{"compound": "zinc rhodium fluoride ZnRhF6", "space_group": "R-3, no. 148", "system": "(10-10) facet, 5.8 Å film", "method": "DFT-HSE06", "remark": "doubtful: this k-mesh is coarse for a metal", "ionization potential (IP) [eV]": 9.85}
{"compound": "cesium thallium antimonide Cs2TlSb", "space_group": "P21/m, no. 11", "system": "(010) facet, 4.7 Å film", "method": "rSCAN", "ionization potential (IP) [eV]": 3.01}
{"compound": "InSbSnS", "space_group": "R3m", "system": "(11-20) surface, 9.5 Å film", "method": "DFT (LDA)", "ionization potential (IP) [eV]": 4.75}
{"compound": "yttrium silver sulfide YAgS2", "space_group": "P3m1, no. 156", "system": "(11-20) facet, 10.0 Å film", "method": "HISS", "ionization potential (IP) [eV]": 5.95}
{"compound": "Pt3SnS4Se4", "space_group": "Cm, no. 8", "system": "two-dimensional crystal, 1 layer", "method": "r2SCAN+D3(BJ)", "remark": "doubtful", "ionization potential (IP) [eV]": 6.03}
{"compound": "MgSn2Sb2", "space_group": "Cmc21", "system": "(110) surface, 9.1 Å film", "method": "DFT-r2SCAN", "ionization potential (IP) [eV]": 4.22}
{"compound": "tantalum tin oxide Ta2SnO6", "space_group": "C2/m, no. 12", "system": "(110) facet, 14.1 Å film", "method": "DFT-PBEsol", "ionization potential (IP) [eV]": 5.49}
{"compound": "indium cadmium bromide InCdBr3", "space_group": "Pnma, no. 62", "system": "(001) facet, 15.1 Å film", "method": "N12", "ionization potential (IP) [eV]": 5.36}
{"compound": "ordered Hf0.6Ti0.4S2", "space_group": "C2/m, no. 12", "system": "two-dimensional crystal, 2 layers", "method": "HSE06+D3(BJ)", "ionization potential (IP) [eV]": 6.72}
{"compound": "Mg2SeI2", "system": "neutral Se vacancy in a sheet, 35-atom cell", "method": "DFT-PBEsol", "ionization potential (IP) [eV]": 4.79}
{"compound": "intermetallic CsMgBi", "space_group": "P4/nmm, no. 129", "system": "(100) facet, 12.5 Å film", "method": "DFT-PBEsol", "ionization potential (IP) [eV]": 3.21}
{"compound": "calcium nickel oxide Ca2Ni3O8", "space_group": "C2/m, no. 12", "system": "(110) facet, 10.0 Å film", "method": "DFT (LDA)", "ionization potential (IP) [eV]": 5.37}
{"compound": "indium gallium telluride InGaTe3", "space_group": "P21/c, no. 14", "system": "(001) facet, 5.5 Å film", "method": "DFT-r2SCAN", "ionization potential (IP) [eV]": 5.66}
{"compound": "MoWS3Te", "space_group": "Cm, no. 8", "system": "two-dimensional crystal, 2 layers", "method": "r2SCAN+D3(BJ)", "remark": "doubtful", "ionization potential (IP) [eV]": 5.99}
{"compound": "Cs2MgCl4", "space_group": "I4/mmm", "system": "(001) surface, 8.4 Å film", "method": "DFT-PBEsol", "ionization potential (IP) [eV]": 5.78}
{"compound": "Al2Se5", "space_group": "C2/m", "system": "sheet, 1 layer", "method": "DFT (LDA)", "ionization potential (IP) [eV]": 5.60}